Calculated properties

tetragonal SrRh2SiGe (space group I4mm), v(Si)^{×} defect, 25-atom supercell by r2SCAN -> mean outward shift of the defect site's first shell of neighbours 0.054 Å, largest shift of a host atom 0.115 Å